{"compound": "Ca3HgTi4O12", "space_group": "P42mc", "method": "r2SCANh", "net magnetic moment μ [μ_B/atom]": 0.00}
{"compound": "Li3B2C6", "space_group": "Fmm2, #42", "method": "PBEsol", "net magnetic moment μ [μ_B/atom]": 0.00}
{"compound": "Au3GdO6", "space_group": "P63/mmc, #194", "method": "r2SCAN", "remark": "the magnetic order is undecided", "net magnetic moment μ [μ_B/atom]": 0.70}
{"compound": "monoclinic trinickel tetraselenide", "method": "r2SCAN", "net magnetic moment μ [μ_B/atom]": 0.06}
{"compound": "GaInMg3Te4", "space_group": "I-4m2, #119", "method": "r2SCAN+rVV10", "net magnetic moment μ [μ_B/atom]": 0.00}
{"compound": "Ni5Ge3", "space_group": "P63/mcm, #193", "method": "r2SCAN", "net magnetic moment μ [μ_B/atom]": 0.00}
{"compound": "Bi3Rh2CoHf3", "space_group": "I-4m2, #119", "method": "r2SCAN", "net magnetic moment μ [μ_B/atom]": 0.00}
{"compound": "Ca4TlPb3", "space_group": "I4/mmm", "method": "r2SCAN", "net magnetic moment μ [μ_B/atom]": 0.00}
{"compound": "Hg2SiSe4", "space_group": "I41/a, #88", "method": "r2SCAN+rVV10", "net magnetic moment μ [μ_B/atom]": 0.00}
{"compound": "Pb3Cu8ZnO8", "space_group": "P2/c", "method": "r2SCAN+U", "net magnetic moment μ [μ_B/atom]": 0.00}
{"compound": "Co3Ni12Ga", "space_group": "Im-3m", "method": "r2SCAN", "net magnetic moment μ [μ_B/atom]": 0.87}
{"compound": "W2Er2Cs2SiO12", "space_group": "P212121, #19", "method": "PBE0", "remark": "4f moments left out", "net magnetic moment μ [μ_B/atom]": 0.00}
{"compound": "In2CaSe4", "space_group": "Cccm, #66", "method": "r2SCAN+rVV10", "net magnetic moment μ [μ_B/atom]": 0.00}
{"compound": "AuTlS", "space_group": "C2/m, #12", "method": "r2SCAN", "net magnetic moment μ [μ_B/atom]": 0.00}
{"compound": "CuTlO", "space_group": "P4/nmm, #129", "method": "r2SCAN+U", "net magnetic moment μ [μ_B/atom]": 0.00}
{"compound": "Zn2CdTlO4", "space_group": "I-42m, #121", "method": "r2SCAN", "remark": "the magnetic order is undecided", "net magnetic moment μ [μ_B/atom]": 0.04}